PBEsol gives the band of the Mo-O stretch of O bonded to Mo and Ru (one mode per cell) at the reacting site after the step MoO2Cl2 → MoOCl2* + O* on bare Ru(0001) (1.0 nm² cell) (remark: the product may have lower forms) an average length of the bonds undergoing the stretching vibration of 1.760 angstrom.
r2SCAN with half a core hole gives an O atom (of a hydroxyl; neighbours Ga at 1.91 Å (which has 5 O), In at 2.23 Å (6 O), Zn at 2.24 Å (6 O); H at 0.994 Å; 0.99 Å from the defect) at interstitial H (charge +1; as a hydroxyl; nearest metals Ga at 2.3 Å, Zn at 2.5 Å, In at 2.6 Å, In at 2.9 Å and Ga at 2.9 Å) in amorphous In-Ga-Zn oxide (In:Ga:Zn = 1:3:6) (remark: such values missed their lab check; a learned potential made the glass) a ΔE_onset (O K-edge XAS, relative to the same atom without the defect) of 2.16 eV and an O K-edge NEXAFS centroid shift referenced to the same atom without the defect of 1.62 eV.